DFT results

According to DFT (LDA), Mg4RhPd2Ag (space group R-3m) (under biaxial strain of +3% in the (11-20) plane, other dimensions fixed) has a density of states within about 0.2 eV of the Fermi level of 0.424 states/eV per atom. In experiments on unstrained MnB2 (P6/mmm), the ordered moment is 2.6 μB (for Mn, 77 K). At the TPSS level, MnB2 (space group P6/mmm) (cell parameters taken from NbB2) shows a density of states within about 0.2 eV of the Fermi level of 0.445 states/eV per atom, a mean Fermi velocity of 2.846 10⁵ m/s, a spin polarisation near the Fermi level of 59.28 % and a largest spin moment on one atom of 3.049 μB. At the HSE12s level, Ni3Ag2Cu2 (space group C2/m) (remark: doubtful: the cell isn't fully relaxed) shows a density of states within about 0.2 eV of the Fermi level of 0.240 states/eV per atom, a spin polarisation near the Fermi level of -7.71 % and a largest spin moment on one atom of 1.025 μB. According to DFT (r2SCAN), LaNiGa3 (space group I4mm) has a density of states within about 0.2 eV of the Fermi level of 0.464 states/eV per atom.